Calculated properties

Task: estimate the r2SCAN+rVV10 result for HgSn3SbAs (space group P21/m).
Answer: bulk modulus 54 GPa

Q: What does r²SCAN give for the (001) surface plane of Ta7Ni18Pd3 (space group #11) (spin-unpolarized)?
A: The surface energy is 1.59 J/m2.